RuVO4 (space group Cc) by r2SCAN (remark: the magnetic order is undecided) → magnetization M 0.00 μB per atom
lithium calcium orthosilicate (space group I-42m) by r2SCANh → magnetization M 0.00 μB per atom
antiperovskite Ni3ZnN by PBE → magnetization M 0.00 μB per atom
KNaMoO4 (space group P3) by r2SCAN → magnetization M 0.00 μB per atom
Rb2VRu3As4 (space group P42/mcm) by r2SCAN+rVV10 (remark: the magnetic order is undecided) → magnetization M 0.00 μB per atom
Li3ScO3 (space group P63/mcm) by r2SCAN → magnetization M 0.00 μB per atom
SrPdTl2 (space group Cmcm) by PBE → magnetization M 0.00 μB per atom
β-manganese(IV) oxide (space group P42/mnm) by HSE06 → magnetization M 0.00 μB per atom
Cs2MgI4 (space group Ama2) by r2SCAN+rVV10 → magnetization M 0.00 μB per atom
MnCo3Ge2 (space group Immm) by r2SCAN → magnetization M 1.03 μB per atom
Rh4As3Te5 (space group R3) by r2SCAN → magnetization M 0.00 μB per atom
cobalt pyroborate (space group P-1) by r2SCAN+U+rVV10 → magnetization M 0.00 μB per atom
Co3Fe2Cl12 (space group P-31m) by r2SCAN+U → magnetization M 0.06 μB per atom
LaZnPO (space group P4/nmm) by r2SCAN+rVV10 → magnetization M 0.00 μB per atom
Ta2Co5Ir (space group P4/mmm) by r2SCAN → magnetization M 0.46 μB per atom
LaEuNi2O6 (space group Pmc21) by PBE → magnetization M 0.00 μB per atom
Th2Ti2Fe15 (space group R-3m) by r2SCAN → magnetization M 1.73 μB per atom
CdAlPS (space group Pmn21) by r2SCANh → magnetization M 0.00 μB per atom
boron fluoride oxide (space group Amm2) by r2SCAN+D4 → magnetization M 0.00 μB per atom
Mn4As2Te (space group I-4m2) by r2SCAN+rVV10 → magnetization M 0.00 μB per atom
β-strontium carbodiimide (space group R-3m) by r2SCAN+rVV10 → magnetization M 0.00 μB per atom
MnTlP (space group P4/nmm) by r2SCAN+rVV10 → magnetization M 0.00 μB per atom
LuPt2 (space group P63/mmc) by PBE → magnetization M 0.00 μB per atom
Sc3Os3Cu2Be (space group Imm2) by r2SCAN → magnetization M 0.00 μB per atom